hybrid DFT (HSE06) run on Ti3Mo2Al [P4/mmm], (110)-oriented surface, 9.1-Å-thick slab finished: density of states within about 0.2 eV of the Fermi energy = 0.766 states/eV per atom
hybrid DFT (HSE06) run on In5NAs3Sb [R3m] finished: density of states within about 0.2 eV of the Fermi energy = 0.073 states/eV per atom
DFT (PBEsol) run on Hf4RuZn3 [P4/mmm], (110)-oriented surface, 11.5-Å-thick slab finished: density of states within about 0.2 eV of the Fermi energy = 0.708 states/eV per atom
HISS run on In2CoNiSb2, (11-20)-cut slab, approximately 9 Å thick, {110} in cubic notation, with gold replacing the outermost cobalt finished: density of states within about 0.2 eV of the Fermi energy = 0.264 states/eV per atom
hybrid DFT (HSE06) run on Ti3Cu2Ga [P4/mmm], (101)-oriented surface, 10.8-Å-thick slab finished: density of states within about 0.2 eV of the Fermi energy = 0.712 states/eV per atom
DFT (r2SCAN) run on IrIn3 [Pnma], (110)-oriented surface, 13.9-Å-thick slab finished: density of states within about 0.2 eV of the Fermi energy = 0.367 states/eV per atom
hybrid DFT (HSE06) run on CaPdCuGa [R3m], (11-20)-oriented surface, 4.3-Å-thick slab finished: density of states within about 0.2 eV of the Fermi energy = 0.225 states/eV per atom
HLE17 run on TiNbNi [Ima2] finished: density of states within about 0.2 eV of the Fermi energy = 1.166 states/eV per atom
DFT-LDA run on Ag4Cu, (0001) film, about 11 Å thick ({111} on the underlying cubic axes), with Au for the outermost Ag finished: density of states within about 0.2 eV of the Fermi energy = 0.294 states/eV per atom
hybrid DFT (HSE06) run on HfTi4C2N3 [C2/m], (001)-oriented surface, 19.3-Å-thick slab finished: density of states within about 0.2 eV of the Fermi energy = 0.249 states/eV per atom
BLYP run on Sc5IrZn4 [P4/mmm], (101)-oriented surface, 12.8-Å-thick slab finished: density of states within about 0.2 eV of the Fermi energy = 0.872 states/eV per atom
HISS run on Ni3Sb2As2 [P21/c], (010) surface, 9.5 Å film finished: density of states within about 0.2 eV of the Fermi energy = 0.362 states/eV per atom